Calculated properties

anti-Ruddlesden-Popper Sr4Sb2O / r2SCAN+rVV10 / spontaneous polarisation: 0.0 μC/cm²
RhSbS4 (C2/m), holes / r2SCAN+SOC (remark: The undoped crystal's own electrons and holes change the coefficient by 10 μV/K or more up to 10¹⁸ per cm³ at 900 K, and the second set's often at heavier doping and lower temperature too. Those values hang on the gap, and on giving electrons and holes the same relaxation time. r2SCAN usually makes a gap too narrow. HSE06 gives these bands a gap of 1.69 eV) / highest power factor over relaxation time (300 K): 36 ×10¹⁰ W/(m K² s) / highest power factor over relaxation time (600 K): 61 ×10¹⁰ W/(m K² s) / highest power factor over relaxation time (900 K): 72 ×10¹⁰ W/(m K² s)